Computed values

| formula | symmetry | method | remark | formation energy [eV per atom] | expt. |
|---|---|---|---|---|---|
| Cu6 Ge1 Ni1 | P-6m2, hexagonal | SevenNet-l3i5 (machine-learned potential) | - | 0.01 | - |
| CdZnSeTe | R3m | HSE06 | - | -0.63 | - |
| Cd3 N2 | P-3m1, trigonal | HSE06 | doubtful: it includes the strain energy of another functional's geometry | 0.73 | Cd3 N2 (Ia-3): formation enthalpy 162 kJ/mol (298 K) |
| VMnFeAl | F-43m | r²SCAN | doubtful | -0.27 | - |